Calculated properties

With LDA, we obtain for a (100) superlattice of rutile TiO2 and SnO2 (1 and 3 cation planes in turn, stress-free, space group P2, the ideal rutile cell's axes) (remark: the same calculation in r2SCAN+rVV10 missed its lab check; undoped rutile TiO2 comes out much too soft) a soft phonon frequency for polarization along a of 239 cm⁻¹, a frequency of the b-polarised soft phonon of 231 cm⁻¹, a soft-mode frequency (E ∥ c) of 113 cm⁻¹, a soft-mode fraction of the ionic dielectric tensor component ε_ion,aa of 0.65, a Δε_soft/ε_ion along b of 0.39 and a fraction of the c-axis ionic permittivity due to the soft mode of 0.11.
Calculations on an inhibitor layer of methanesulfonic acid (bound by MeSO3H → CH3SO3* + ½ H2) on pristine Mo(110) (cell footprint 1.54 nm²) with RPBE//r2SCAN+rVV10 (remark: r2SCAN+rVV10 missed its lab check on layers' densities and losses) yield a maximum coverage before sites run out or added molecules gain over 2.0 eV less than the first of 5.9 molecules per nm².
Calculations on the reaction Rh(acac)(cod)* → Rh(cyclo[CCH2CH2CHCHCH2CH2CH])(acac)* + H* on Rh(211) (acac: acetylacetonate, cod: 1,5-cyclooctadiene) with optB88-vdW//rev-vdW-DF2 (remark: the same calculation in rev-vdW-DF2 missed its lab check) yield an activation energy from the adsorbed reactant of 0.25 eV and a saddle-point energy with respect to the gaseous reactant of -2.77 eV.
Calculations on the reaction Al(N(CH3)2)3* → Al(N(CH3)2)2* + N(CH3)2* on Al/Rh-terminated RhAl(110) precovered with 12.4 F per nm² (1.77 nm² cell) with harmonic transition-state theory on RPBE//rev-vdW-DF2 (remark: the surface itself rearranges; the layer rearranges into a higher form than its reference, and a lower one may exist; an adsorbed state may be short-lived; the layer has a lower arrangement that the search missed; the layer rearranges into a lower form than its reference; may include a further rebuilding of the surface; may be too fast, as any rise to the separated fragments isn't counted) yield a base-10 logarithm of the forward reaction rate constant in s⁻¹ at 200 °C of 10.2, a base-10 logarithm of the forward reaction rate constant in s⁻¹ at 300 °C of 10.6 and a base-10 logarithm of the forward reaction rate constant in s⁻¹ at 400 °C of 10.8.
Calculations on h-BN-like AlN with 33.3% Sc substitution on the cation sublattice, layers constrained to be planar (epitaxially strained to the (0001) plane of the wurtzite phase at -2% biaxial strain, single Al₃₂Sc₁₆N₄₈ SQS) with LDA (remark: the same calculation in HSE06 missed its lab check) yield a theoretical energy band gap (counting any defect levels) of 1.24 eV.
Calculations on MeNH2 adsorbed on bare NiAl(110) (molecular adsorption, coverage 1.08 nm⁻²) with rev-vdW-DF2 yield a shortest bond from adsorbate N to surface Al of 2.09 Å.
Calculations on the reaction O-H* + Sn(OMe)4 → O-Sn(OMe)3* + MeOH (first ligand exchange) on hydroxylated wz-ZnO(0001) with 5.6 bridging OH per nm² (cell cross-section 1.08 nm² parallel to the surface) with HSE06-D3(BJ)//r2SCAN+rVV10 (remark: not checked against measurements; the polar slab has an unscreened field) yield an overall reaction energy, from separated reactants to separated products of -2.10 eV, a reaction energy at the most stable site found, from separated reactants to separated products of -2.16 eV, an E(adsorbed products) − E(separated reactants), before desorption of -2.74 eV and an E_des of the gaseous product of 0.63 eV.
With HISS, we obtain for threefold-coordinated Si with back bonds to one Ge, one O and one Si near the interface of HfO₂/SiO₂ on Si-strained Si₀.₇₅Ge₀.₂₅(001) (0.6 Å into the Si0.75Ge0.25 from interface 1, the upper (001) face of Si0.75Ge0.25 against SiO2, total charge 0, reaction: Si• + HF → Si-F + H) (remark: one path at one site in one model; the released atom ends up bonded, not free; an end point may not be fully relaxed; the reactants have a lower arrangement; not checked against measurements) a barrier for the forward reaction of 1.18 eV and a total-energy change from initial to final state of -0.84 eV.
With CCSD(T)//ωB97X-D3(BJ), we obtain for the gas-phase dissociation CH3CF2 → CH3CF + F (parent molecule: 1,1-difluoroethyl radical) (remark: not checked against measurements) a bond dissociation energy at 0 K of 4.59 eV.
Calculations on the dissociation of ReO₂Cl₃ into ReO₂Cl₂ and Cl in the gas phase with ωB97M-V//ωB97X-D3(BJ) (remark: not checked against measurements) yield a bond dissociation energy at 0 K of 1.79 eV.
Calculations on the reactant complex of the gas-phase reaction Hf(CH3O)3Cp + Si(NH2)4 → Hf(NHSi(NH2)3)(CH3O)2Cp + CH3OH (singlet; second reactant: a molecular model of an amino group; surface modeled: silicon nitride) with PW6B95-D3(BJ)//ωB97X-D3(BJ) (remark: not checked against measurements) yield a 298 K enthalpy referenced to the isolated reactants of -53.9 kJ mol⁻¹.
Calculations on Si-site B in MoSi₂ (#139) with PBEsol (remark: not checked against measurements) yield a defect formation energy relative to the lowest-energy B site at the Mo-rich limit where a native defect becomes spontaneous of 0.00 eV, a defect formation energy relative to the lowest-energy B site at the Si-rich limit where a native defect becomes spontaneous of 0.70 eV and an E_f − E_f,min for B sites at mid-range chemical potentials of 0.00 eV.
Calculations on MoO2Cl2 adsorbed on a full inhibitor layer of bis(dimethylamino)dimethylsilane (bound by SiMe2(NMe2)2 → SiC4H12N* + C2H6N*; 1.3 per nm²), less one molecule per cell, on pristine W(110) (lateral cell area 1.48 nm², under 10 Pa of gas) with transition-state theory on r2SCAN+rVV10 (remark: not checked against measurements; with estimated vibrations) yield a log10 of the fractional coverage of physisorbed or chemisorbed intact molecules in equilibrium with the gas at 400 °C, not counting reactions of 0.0.
With ωB97M-V//ωB97X-D3(BJ), we obtain for the gas-phase dissociative electron attachment e⁻ + GaF2Cl → GaF2⁻ + Cl (remark: not checked against measurements) a minimum energy thermochemically required for the reaction at 0 K of 1.16 eV.
With ωB97M-V/C-PCM//B3LYP-D4, we obtain for the aqueous cleavage of the Si-N bond of Si(NH2)2(OH)-NHSiH3 (a cluster model of silicon nitride) by water (helped by acetic acid) (3 further explicit waters, etchant at 1 mol/L, associative path) (remark: this method missed its lab check; the change with temperature is unreliable; probably overstates the barrier, as another protonated group would leave first; ωB97M-V's Si-N barriers are far below those from measured etch rates) a log10(k_Eyring/s⁻¹) per bond at 80 °C with 1 mol/L etchant of 6.4.
Calculations on C on O's site next to N on O's site in bixbyite In2O3 (Ia-3) (charge +3, C1 symmetry, local vibrational mode: the highest of 7, shared by the defect's C and N) with r2SCAN (remark: its lab check passed, but had no case like this) yield a harmonic wavenumber shift Δν for ¹⁵N-for-¹⁴N substitution at the defect's nitrogen atom of -15.7 cm⁻¹ and a harmonic isotope shift ν(¹³C) − ν(¹²C) for substitution of the defect C atom of -39.3 cm⁻¹.
Calculations on H loss from cyclo[CH(O)CH₂CH₂CHCHCH₂CH₂CH]* to the surface, giving cyclo[C(O)CH₂CH₂CHCHCH₂CH₂CH]* + H*, on Cu(111) with optB88-vdW//rev-vdW-DF2 (remark: the same calculation in rev-vdW-DF2 missed its lab check) yield an activation energy from the adsorbed reactant of 0.79 eV.
Calculations on a full inhibitor layer of (dimethylamino)trimethylsilane (bound by SiMe3(NMe2) + H* → SiC3H9* + C2H7N) on disordered RuO₂ layer on Ru(0001), with 3.8 OH per nm² (a model of ruthenium's native oxide) (A = 1.57 nm², θ = 2.5 molecules nm⁻²) with r2SCAN+rVV10 (remark: one patch of a glass that a learned potential made) yield a largest gap diameter with the least tightly bound molecule missing of 6.3 Å, a fraction of the surface shadowed by the molecules' van der Waals spheres of 0.79, a widest opening diameter of 2.2 Å and a mean molecular height above the surface, measured to the topmost atom of 3.4 Å.
Calculations on tricarbonyl(trimethylenemethane)ruthenium adsorbed on a full inhibitor layer of acetylacetone (enol) (bound by Hacac + OH* → C5H7O2* + H2O; 2.0 per nm²), less one molecule per cell, on amorphous TiO2 with 4.1 OH per nm² (1.46 nm² cell) with r2SCAN+rVV10 (remark: not checked against measurements; one patch of a glass that a learned potential made) yield a molecular ΔE_ads (negative for binding) of -0.79 eV.
With HSE06 on r2SCAN geometries, we obtain for 1.5×10²¹ cm⁻³ Ga-doped Si₃Ge (P-4m2 host, Ge-site dopant fraction 12.5%) (periodically doped ordered alloy, neutral impurities, r2SCAN cell parameters from before doping, excluding SOC) (remark: not checked against measurements) a number of free holes contributed by each dopant atom of 1 and a theoretical undoped host band gap of 0.905 eV.
With r2SCAN, we obtain for a Zn atom (bonded to 5 O; 3.91 Å from the defect) at an O vacancy holding one H (charge -1; as H on metal; the missing O was bonded to 2 Ga and 2 Zn; nearest metals Ga at 1.5 Å, Ga at 1.6 Å, Zn at 1.9 Å, Zn at 2.4 Å and Zn at 2.9 Å) in amorphous gallium zinc oxide with an atomic Ga:Zn ratio of 1:1 (remark: such values missed their lab check; a learned potential made the glass; metals trap two of the electrons, and in HSE06 such forms are almost never as stable as charge +1; the sign means little, as η is near 1) a nuclear quadrupole coupling constant C_Q of ⁶⁷Zn of -13.9 MHz and an asymmetry η_Q of the quadrupole coupling tensor of 0.99.
Calculations on the reaction Mo(CO)6 → Mo(CO)5* + CO at a full inhibitor layer of methanesulfonic acid (bound by MeSO3H + OH* → CH3SO3* + H2O; 3.6 per nm²) on amorphous Al₂O₃ with 7.2 OH/nm² (lateral cell area 1.11 nm², under 10 Pa of gas) with transition-state theory on ωB97M-V//r2SCAN+rVV10 (remark: not checked against measurements; an unconfirmed saddle; one patch of a glass that a learned potential made; the slab has a lower form; with estimated vibrations) yield a decadic logarithm of the rate coefficient in s⁻¹ for reaction out of the adsorbed state at 250 °C of -13.8.
With rev-vdW-DF2, we obtain for a neighbouring pair of Se vacancies in one Se sublayer of free-standing monolayer 1T-ZrSe₂ (remark: a shallow level, mostly set by the cell's size; depends on the cell's size; an unsure charge correction; such values missed their lab check) a (2+/+) defect level above the top of the valence band of 0.07 eV, a (2+/+) defect level below the bottom of the conduction band of 0.39 eV and an ε(+2/+1) vs. vacuum of -5.69 eV.
With r2SCAN molecular dynamics, we obtain for the recoil ejection of SiF3 from the surface of Si0.5Ge0.5(100)-(2×1), with one H on each dimer atom, then modified (H replaced by F: 4.9 per nm²) (kick along the outward normal to the group SiF3 as a whole, which has 1 Si-Ge bond to the surface and whose Si lies 0.89 Å below the highest atom, 1.22 nm² cell at 0 K) (remark: not checked against measurements) an estimated outward kinetic energy of the ejected SiF₃ after a recoil of 4.057 eV of 0.18 eV and an estimated outward kinetic energy of the ejected SiF₃ after a recoil of 4.346 eV of 0.54 eV.
With PBEsol, we obtain for the band of the O-H stretch of hydrogen-bonded OH bonded to Si (the 2nd highest in wavenumber of 3 such; one mode per cell) at the reacting site before the step O-H* + O-Hf(C5H5)(NMe2)2* → (O)2Hf(C5H5)(NMe2)* + HNMe2 (earlier: HfCp(NMe2)3 binds at O-H and loses NMe2 as HNMe2) on amorphous SiO2 with 4.1 OH per nm² (1.5 nm² cell) (remark: such values missed their lab check in r2SCAN+rVV10; one small patch, and a learned potential made the glass) a ν̃_harm of 3139 cm⁻¹.
Calculations on an O atom (bonded to 2 In and 1 Ga; 3.97 Å from the defect) at interstitial H (charge -1; as H on metal; nearest metals Ga at 1.6 Å, Zn at 2.0 Å, Zn at 2.4 Å, Ga at 3.1 Å and Zn at 3.1 Å) in amorphous InGaZnO4 (cooled at 3 K/ps) with r2SCAN (remark: such values missed their lab check; a learned potential made the glass; usually not the lowest form at this charge) yield a ¹⁷O NMR quadrupolar coupling parameter C_Q of -5.11 MHz and an asymmetry η_Q of the quadrupole coupling tensor of 0.70.
With PBEsol, we obtain for h-BN-like AlN with 16.7% Sc substitution on the cation sublattice, layers constrained to be planar (epitaxially strained to the (0001) plane of the wurtzite phase at -1% biaxial strain, single Al₄₀Sc₈N₄₈ SQS) (remark: not checked against measurements) a ΔE vs. wurtzite film of 364.3 meV per formula unit.
Calculations on a Cl atom (in Cl2Hf; bonded to Hf; one of 2 alike) of the adsorbed product of the step N-H* + N-HfCl3* → (N)2HfCl2* + HCl (earlier: HfCl4 binds at N-H and loses Cl as HCl) on β-Si3N4(0001) with 6.0 NH2 and 6.0 NH per nm² (coverage 0.67 per nm²) with r2SCAN+rVV10 (remark: the product may have lower forms) yield an interatomic distance between bonded Cl and Hf atoms of 2.43 Å and a vertical distance above the highest heavy atom of the adsorbate-free surface of 2.7 Å.
Calculations on the reaction BBB* → B2* + B* on Ni-terminated δ-Ni2Si(100) (axes b < a < c) with optB88-vdW//rev-vdW-DF2 (remark: not checked against measurements) yield a reaction energy at infinite separation of the adsorbed species of 0.51 eV.
Calculations on o-ZrO₂:Si (Pca2₁, 6.25% of cations) with the dopants filling successive neighbouring cation planes stacked along [010] (Zr₃₀Si₂O₆₄ cell at its equilibrium lattice parameters) with r2SCAN+rVV10 yield a Si effective coordination number of 4.7, an average bond length l_av of Si of 1.743 Å, a Zr effective coordination number of 6.5, an average bond length l_av of Zr of 2.134 Å, an O effective coordination number of 3.1 and an average bond length l_av of O of 2.085 Å.
With CCSD(T)//ωB97X-D3(BJ), we obtain for the appearance of F⁺ from gaseous WOF₂ under electron impact (co-products: WOF + 2 e⁻) (remark: not checked against measurements) a minimum energy thermochemically required for the reaction at 0 K of 23.44 eV.
Calculations on gallium substituted on the zirconium site at the 180° domain wall on (010) in ferroelectric Pca2_1 ZrO₂ (Pbca-like wall, tetragonal mode reversed, polar layers in registry, charge state -1, defect at (0, 0, 0) in the nonpolar parent cell, one defect per 54 Å² of wall, wall motion with O passing through the cation plane) with r2SCAN+rVV10 (remark: not checked against measurements) yield a barrier to domain-wall motion in the defect-free reference, same wall area of 0.656 eV.